compound  symmetry  system  functional  mean NN distance [Å]  film thickness measured between the outermost atomic centers [Å]  shortest interatomic distance d_min [Å]
W  Im-3m  (110) surface, 13.5 Å film  GGA-PBEsol  2.687  11.01  2.666